Computed values

| Compound | Case | Theory | Remark | log10 uptake-rate ratio, Ru(0001) over SiOCH, at 150 °C (lower bound) | Upper end of the range of log10(rate on Ru(0001) / rate on SiOCH) for uptake at 150 °C |
|---|---|---|---|---|---|
| bare Ru(0001) against SiOCH (modelled by methylated amorphous SiO2 with 2.8 Si-CH3 and 1.4 OH per nm²) | initial uptake of bis(ethylcyclopentadienyl)ruthenium after the inhibitor trimethylamine (100 Pa; a layer with a one-molecule gap in each cell wherever it stays), precursor at 10 Pa | transition-state theory on rev-vdW-DF2//r²SCAN+rVV10 (no better than guessing on published processes) | this method missed its lab check on sticking probabilities; first steps on ideal surfaces, not a film's selectivity; one patch of a glass that a learned potential made; the limits are for a further step that takes 1 s or no time; the slab may have a lower form; this approach missed its lab check on selectivity; uptake on Ru(0001) may be too high; uptake on SiOCH may be too high | 19.0 | 22.0 |